Calculated properties

We ran DFT (r2SCAN) on the (100) surface of Ta5NbC6 in C2/m (14.2 Å film) and found that its density of states within about 0.2 eV of the Fermi level is 0.355 states/eV per atom. When the (001) surface of NbIrSi in Pnma (7.3 Å film) is calculated with DFT (PBEsol), the density of states within about 0.2 eV of the Fermi level is 0.753 states/eV per atom. We ran DFT (r2SCAN) on the (010) facet of VWCo2Si2 in No. 26 (6.8 Å film) and found that its density of states within about 0.2 eV of the Fermi level is 1.044 states/eV per atom. We ran DFT (PBE) on the (110) facet of TiWSi4 in No. 22 (6.1 Å film) and found that its density of states within about 0.2 eV of the Fermi level is 0.608 states/eV per atom. We ran DFT (PBE) on the (100) surface of Rh2GeSi in Pmn21 (9.6 Å film) and found that its density of states within about 0.2 eV of the Fermi level is 0.492 states/eV per atom. When the (010) surface of ZrTiSi2 in Pmn21 (13.5 Å film) is calculated with DFT (PBEsol), the density of states within about 0.2 eV of the Fermi level is 0.538 states/eV per atom. When the (100) surface of CoPtNi in P4/nmm (3.9 Å film) is calculated with DFT (PBE), the density of states within about 0.2 eV of the Fermi level is 1.345 states/eV per atom, the spin polarisation near the Fermi level is -61.94 % and the largest spin moment on one atom is 1.993 μB. When B2 NiAl in No. 221 is calculated with DFT-LDA, the density of states within about 0.2 eV of the Fermi level is 0.396 states/eV per atom and the mean Fermi velocity is 7.583 10⁵ m/s. When the (110) facet of CoNiCu in No. 107 (7.1 Å film) is calculated with DFT (r2SCAN), the density of states within about 0.2 eV of the Fermi level is 0.896 states/eV per atom, the spin polarisation near the Fermi level is -63.47 % and the largest spin moment on one atom is 2.044 μB. We ran DFT (PBEsol) on HfCoNiSi2 in C2/m and found that its density of states within about 0.2 eV of the Fermi level is 0.666 states/eV per atom. When the (11-20) facet of MnBi in No. 194 (4.1 Å film) is calculated with DFT (PBEsol), the density of states within about 0.2 eV of the Fermi level is 0.619 states/eV per atom, the spin polarisation near the Fermi level is -10.43 % and the largest spin moment on one atom is 3.262 μB. When a thin (001)-oriented layer of TiCu2 (about 9 Å thick (on the ordered crystal's own axes), with Ru for the outermost Cu) is calculated with DFT (r2SCAN), the density of states within about 0.2 eV of the Fermi level is 0.745 states/eV per atom.